Computed values

HSE06-D3(BJ)//r²SCAN+rVV10 with a CCSD(T) cluster correction predicts that the reaction O-SiHCl(OH)* + H2O → O-SiH(OH)2* + HCl (co-reactant's ligand exchange; following O-H* + SiHCl3 → O-SiHCl2* + HCl and then O-SiHCl2* + H2O → O-SiHCl(OH)* + HCl; the grafted Si is bonded to one O of the surface) on low-cristobalite SiO2(101) carrying 4.9 single (Q³) SiOH groups per 100 Å² (1.63 nm² surface cell) (remark: not checked against measurements) has an adsorption energy before reaction (negative if bound) of -0.75 eV, a reaction energy (from the separated reactants to the separated products) of -0.06 eV, a reaction energy (from the separated reactants to the adsorbed products, before desorption) of -0.44 eV and a desorption energy of the gaseous product of 0.39 eV.